SnSi5Ge6 (space group C2, No. 5)
functional: GFN1-xTB (tight binding)
polycrystalline longitudinal sound velocity: 5.534 km s⁻¹
polycrystalline shear wave velocity: 2.989 km s⁻¹
Debye characteristic temperature from elastic data: 345.6 K

PbCaTi2O6 (space group P4/mmm, No. 123)
functional: SevenNet-l3i5 (machine-learned potential)
heat of formation: -2.69 eV atom⁻¹